Simulation summary

Task: estimate the HSE06 result for Mo2VN3 (space group Amm2).
Answer: ΔHf -0.61 eV/atom

Q: What does r²SCAN give for ScAl2F9 (space group P-3m1)?
A: The ΔHf is -3.99 eV/atom.

Q: What does MS2 give for CaLiScIn (space group F-43m)?
A: The ΔHf is -0.24 eV/atom.

Q: What does r²SCAN+SOC give for Na2PbSnCl6 (space group R3)?
A: The ΔHf is -1.55 eV/atom.

Q: What does LDA give for Ag3In2GaO6 (space group C2/m)?
A: The ΔHf is -1.35 eV/atom.

Task: estimate the r²SCAN+D3(BJ) result for In2Al3P4As (space group Imm2).
Answer: ΔHf -0.56 eV/atom

Q: What does LDA give for BaCaZnSe3 (space group Cmcm)?
A: The ΔHf is -1.69 eV/atom.

Task: estimate the GGA-PBEsol result for Cu2SnGeAs4 (space group I-4).
Answer: ΔHf 0.03 eV/atom

Q: What does HSE06 give for Nb2MoPt (space group Fm-3m) (remark: doubtful: it includes the strain energy of another functional's geometry)?
A: The ΔHf is -0.26 eV/atom.

Task: estimate the LDA result for Ta3NbW2Mo2 (space group I4mm) (remark: doubtful: it includes the strain energy of another functional's geometry).
Answer: ΔHf -0.12 eV/atom

Task: estimate the GGA-PBEsol result for Rb2HgF5 (space group P4/mmm).
Answer: ΔHf -1.96 eV/atom

Task: estimate the r²SCAN+rVV10 result for Ti3Te4 (space group R-3m).
Answer: ΔHf -0.69 eV/atom

Task: estimate the r²SCAN result for TiTaMg2 (space group P4/mmm).
Answer: ΔHf 0.26 eV/atom

Q: What does RPA@r²SCAN give for VAu (space group P4/mmm)?
A: The ΔHf is 0.04 eV/atom.

Task: estimate the RPA@r²SCAN result for LiSr2NS (space group P4/mmm).
Answer: ΔHf -1.31 eV/atom

Task: estimate the GGA-PBEsol result for HfNbN2 (space group P-6m2) (SL with (m, n) = (1, 1)).
Answer: ΔHf -1.55 eV/atom

Q: What does PET-OMAD-S+D3(BJ) (machine-learned potential) give for SrGaH5 (space group F-43m)?
A: The ΔHf is -0.27 eV/atom.

Task: estimate the SCAN result for Zr4Si3GeTe2Se2 (space group Fmm2) (remark: doubtful: it includes the strain energy of another functional's geometry).
Answer: ΔHf -1.00 eV/atom

Q: What does RPA@r²SCAN give for YInSe2 (space group R3m)?
A: The ΔHf is -1.50 eV/atom.

Task: estimate the mBEEF result for KB3S5 (space group P1).
Answer: ΔHf -0.77 eV/atom

Q: What does GGA-PBEsol give for Pb2TiHfO6 (space group P4mm)?
A: The ΔHf is -2.46 eV/atom.

Q: What does optB86b-vdW give for Ru2RhAl (space group P2/m)?
A: The ΔHf is -0.21 eV/atom.

Task: estimate the vdW-DF-cx result for NbMoN (space group P31m) (remark: doubtful: it includes the strain energy of another functional's geometry).
Answer: ΔHf -0.87 eV/atom

Q: What does GGA-PBEsol give for AgYScAl (space group F-43m)?
A: The ΔHf is -0.36 eV/atom.